{"formula": "elementary step Ta(NH)F3* → Ta(HF)NF2* on the N termination of ε-TaN(10-11)", "xc": "optB88-vdW//rev-vdW-DF2", "remark": "this method puts whole depositions too far uphill", "reaction energy for separately adsorbed reactants and products [eV]": 1.69}
{"formula": "the reaction SiH2F* → SiHF* + H* on Si-terminated NiSi2(111)", "xc": "r²SCAN+rVV10//rev-vdW-DF2", "remark": "not checked against measurements", "reaction energy for separately adsorbed reactants and products [eV]": 0.04}
{"formula": "Ru(0001) with a terrace F coverage of 4.0 nm⁻²", "case": "etch step *RuO2 + *F → RuO2F(g) (the Ru is an adatom, and takes F from the terrace), A = 1.01 nm² per surface cell", "xc": "RPBE//r²SCAN+rVV10", "remark": "not checked against measurements", "ΔEr to the lowest-energy adsorbed product found [eV]": -0.36}
{"formula": "CH3C(C)O* → CH3CC* + O* on the Al-terminated RuAl(100) surface", "xc": "RPBE//rev-vdW-DF2", "remark": "not checked against measurements", "reaction energy for separately adsorbed reactants and products [eV]": 0.31}
{"formula": "the reaction cyclo[CH2CH2CH2CH2CH2CH2CH2CH2]* → cyclo[CH2CH2CH2CH2CH2CH2CH2CH]* + H* on Cu(111)", "xc": "RPBE//rev-vdW-DF2", "remark": "not checked against measurements", "reaction energy for separately adsorbed reactants and products [eV]": 1.31}
{"formula": "amorphous HfO2 with 6.7 OH per nm²", "case": "reaction O-H* + Hf(MeCp)2Me(OMe) → O-Hf(MeCp)2Me* + MeOH (Hf(MeCp)2Me(OMe) = methoxo(methyl)bis(methylcyclopentadienyl)hafnium) at a full inhibitor layer of butanethiol (bound by BuSH + OH* → C4H9S* + H2O; 3.3 per nm²), 1.19 nm² cell", "xc": "HSE06-D3(BJ)//r²SCAN+rVV10", "remark": "not checked against measurements; a surface atom is drawn up, over an unknown barrier; one patch of a glass that a learned potential made; other bonds change too; the separated products may be too high", "reaction energy including product desorption, relative to the separated reactants [eV]": 0.37}
{"formula": "bare (001) face of TiSi2 in the C54 structure (Strukturbericht notation)", "case": "reaction Hf(NMe2)4 → Hf(NMe2)3* + NMe2* (Hf(NMe2)4 = tetrakis(dimethylamido)hafnium) at a full inhibitor layer of acetylacetone (enol) (bound by Hacac → C5H7O2* + H*; 2.6 per nm²), slab cell with a surface area of 1.57 nm²", "xc": "rev-vdW-DF2//r²SCAN+rVV10", "remark": "not checked against measurements; the slab has a lower form", "reaction energy with the products still adsorbed, referenced to the separated reactants [eV]": 2.44}
{"formula": "Si(100)-(2×1) slab fully H-capped at the dimers, one H per dimer atom", "case": "etch step (*Si)2(*SiH)SiH + H(g) → (*Si)2SiH2 + *SiH• (H• breaking the Si-Si dimer bond), A = 1.18 nm² per surface cell", "xc": "ωB97M-V//r²SCAN+rVV10", "remark": "not checked against measurements", "ΔE_rxn (separated reactants → product) [eV]": -1.25}
{"formula": "the reaction SiBrI* → SiI* + Br* on Si-terminated TaSi2(10-12)", "xc": "rev-vdW-DF2", "remark": "not checked against measurements", "reaction energy for separately adsorbed reactants and products [eV]": -0.83}
{"formula": "a-Al2O3 with a surface OH coverage of 7.2 per nm²", "case": "reaction O-H* + MoO2Cl2 → O-MoO2Cl* + HCl at a full inhibitor layer of HCOOH (bound by HCOOH + OH* → CHO2* + H2O; 4.5 per nm²), slab cell with a surface area of 1.11 nm²", "xc": "optB88-vdW//r²SCAN+rVV10", "remark": "not checked against measurements; one patch of a glass that a learned potential made; the slab has a lower form", "reaction energy with the products still adsorbed, referenced to the separated reactants [eV]": 0.49, "reaction energy including product desorption, relative to the separated reactants [eV]": 0.38}
{"formula": "W(110) (clean surface)", "case": "reaction Mo(NMe2)4 → C8H23MoN4* + H* (by C-H scission; Mo(NMe2)4 = tetrakis(dimethylamido)molybdenum) at a full inhibitor layer of (dimethylamino)trimethylsilane (bound by SiMe3(NMe2) → SiC5H14N* + ½ H2; 2.0 per nm²), slab cell with a surface area of 1.48 nm²", "xc": "rev-vdW-DF2//r²SCAN+rVV10", "remark": "not checked against measurements; a product has no bond to the surface, and might desorb", "reaction energy with the products still adsorbed, referenced to the separated reactants [eV]": -0.59}
{"formula": "the reaction Rh(EtCp)(CO)2* → Rh(cyclo[C(CHCH3)CHCHCHCH])(CO)2* + H* on Rh(111)", "xc": "rev-vdW-DF2", "remark": "this method puts whole depositions too far uphill; a ligand is bound by another atom than usual", "reaction energy for separately adsorbed reactants and products [eV]": -0.81}